r2SCAN+rVV10 run on layered hexagonal (held flat) AlN with Mg on 25% of the cation sites and Zr on 25% of the cation sites, with the dopants confined to every second basal plane, Al₂₄Mg₁₂Zr₁₂N₄₈ supercell, cell shape and volume relaxed to zero stress finished: mean net Bader charge of Mg = 1.71 e, mean net Bader charge of Al = 2.48 e, mean net Bader charge of Zr = 2.34 e, mean net Bader charge of N = -2.25 e
DD-PBE0 on HSE06 geometries run on diamond-cubic Ge in Fd-3m, vacancy of Ge next to interstitial F, at the measured lattice, charge -1, spin 1, about Cs symmetry, nucleus: Ge with 4 Ge at 2.45 to 2.50 Å, 2.5 Å from the atom with the most spin, mean of 2 alike (remark: the ground state is unsure; probably depends on the cell's size) finished: integrated spin magnetization in the atom's Voronoi volume = 0.040 electrons
r2SCAN-D4//ωB97X-D3(BJ) run on gas-phase proton-transfer reaction In(CH₃)I₂ + HI → InI₃ + CH₄ (remark: the same calculation in ωB97M-V missed its lab check on activation energies) finished: ΔH‡ (298 K, singlet path, vs. separated reactants) = 31.8 kJ mol⁻¹
r2SCAN+rVV10 run on zinc blende ZnO with Na on 8.33% of the cation sites and Al on 8.33% of the cation sites, stress-free, one quasi-random Zn40Na4Al4O48 cell finished: unit-cell volume per cation site = 23.52 Å3
hybrid DFT (HSE06) run on α-quartz SiO2 in P3221, C on Si's site next to interstitial Li, charge 0, spin 1/2, about C1 symmetry, nucleus: O with 1 C at 1.40 Å, 1 Si at 1.66 Å and 1 Li at 1.98 Å, 1.4 Å from the atom with the most spin finished: ¹⁷O isotropic hyperfine coupling constant = -20.4 MHz, anisotropic ¹⁷O hyperfine coupling constant b (A∥ = a + 2b) = -13.6 MHz, ¹⁷O quadrupole coupling constant = -9.06 MHz, quadrupolar asymmetry parameter ηQ = 0.59, integrated spin magnetization in the atom's Voronoi volume = 0.069 electrons, spin-up minus spin-down s occupation in the atom's PAW sphere = 0.002 electrons
BEEF-vdW on rev-vdW-DF2 geometries run on uncoated rutile-phase SnO₂(110), ordered monolayer of the carboxylic acid C19H38O2 (R-COOH → RCOO* + H*, R = octadecyl, H* on a surface anion), grafting density 4.66 molecules/nm², 2 per simulation cell (remark: this kind of calculation missed its lab check; sensitive to the slab's thickness; such changes were mostly too negative; not every molecule is bonded to the surface; protons moved, so the layer isn't quite the equation's product) finished: coating-induced work function change Δφ from the vacuum level shift under flat-band conditions = -2.02 eV
hybrid DFT (HSE06) run on rutile MgF2 in P42/mnm, interstitial Ar (remark: this charge state isn't settled) finished: nearest-neighbour distance dNN of Ar (neighbour: F), charge 0 = 2.38 Å
optB88-vdW//rev-vdW-DF2 run on HCOOH* → HCO* + OH* elementary step on iridium (211) with 1.6 acac ligands per square nanometre, 1.82 nm² cell, acac: acetylacetonate (remark: the same calculation in rev-vdW-DF2 missed its lab check on clean surfaces' barriers; the layer rearranges into a lower form than its reference; the layer has a lower arrangement that the search missed; counts from the reactant's rearranged layer; the top may be too high, as its layer is in a higher form than the reactant's; the search may have missed a lower arrangement of the layer) finished: intrinsic activation energy of the surface step, from the adsorbed reactant = 0.66 eV